1. InCoS2 in P63/mmc: MACE-MPA-0 (machine-learned potential) (remark: without LO-TO splitting) highest optical phonon frequency at Γ 285 cm^-1
2. Ca3Cd2As4 in C2/m: PBEsol (remark: without LO-TO splitting) highest optical phonon frequency at Γ 215 cm^-1
3. Mg5CuIn in P4/mmm: PBEsol (remark: without LO-TO splitting) highest optical phonon frequency at Γ 265 cm^-1
4. CuAl8 in I4/mmm: HSE12s (remark: without LO-TO splitting) highest optical phonon frequency at Γ 310 cm^-1